DFT results

Formula & Case & Functional & Largest chlorine–germanium–nitrogen bond angle [deg] \\
\hline
gaseous GeCl3(NEt2)⁻ & doublet, anion of: trichloro(diethylamino)germane & ωB97X-D3(BJ) & 103 \\
gaseous GeCl3(NCO)⁺ & doublet, cation of: trichloro(isocyanato)germane & ωB97X-D3(BJ) & 104 \\
gaseous GeCl3(NEtMe) & name: trichloro(ethylmethylamino)germane & ωB97X-D3(BJ) & 114 \\